## RuNi₂Cu (space group R3m)
WC results
remark: doubtful: it includes the strain energy of another functional's geometry
formation enthalpy: 0.16 eV atom⁻¹

## Fe₅Ni (space group Cmmm), at 7.5 GPa
DFT-PBE results
density of states within about 0.2 eV of the Fermi energy: 0.851 states/eV per atom
electron spin polarization in an energy window around EF: -49.33 %
maximum site-projected spin moment: 2.661 μ_B

## SnPbSeTe (space group P2₁/m)
DFT-PBEsol results
volume: 29.7 Å³/atom

## Sr2ZrPbO6 (space group P4/mmm)
DFT (LDA) results
C33: 314.5 GPa
C44: 61.92 GPa
Poisson's ratio νH in the Hill approximation: 0.284
isotropic aggregate VP: 6.307 km s⁻¹
S-wave velocity of the polycrystalline material: 3.462 km s⁻¹
elastic-constant Debye temperature TD: 474.4 K

## Mg₅Co₉As₇ (space group P6̄), in the Mg₅Co₉P₇ lattice
DFT-r2SCAN results
density of states within about 0.4 eV of the Fermi energy: 0.601 states/eV per atom

## Sc₃AlO₆ (space group R3)
DFT-PBE results
frequency of the lowest Γ-point optical mode (negative values denote imaginary frequencies): 206.6 1/cm

## CdZn₄S₄Se (space group R3m)
DFT-PBEsol results
direction-averaged hole mass mh (harmonic mean): 0.346 mₑ

## Ho₂FeSi₂ (space group C2/m)
DFT-PBE results
formation enthalpy: -0.71 eV atom⁻¹

## Bi2PCl (space group P3m1)
rev-vdW-DF2 results
density of states within about 0.4 eV of the Fermi energy: 0.391 states/eV per atom

## Na2Si2O5 (space group P4/mmm), +1% biaxial strain in the (100) plane
DFT (LDA) results
E(ε) − E(0): -1.734 meV atom⁻¹
mean biaxial stress (tension positive): -2.805 GPa

## MgHfH₃ (space group Cmcm)
SCAN results
remark: doubtful: the k-mesh, or the interpolation on it, may be too coarse
density of states within about 0.2 eV of the Fermi energy: 0.221 states/eV per atom

## Li₆CTe (space group P6̄m2)
DFT-r2SCAN results
crystal density: 2.459 g cm⁻³
mean distance to the closest neighbouring atom: 2.232 Å
lattice parameter a: 4.275 Å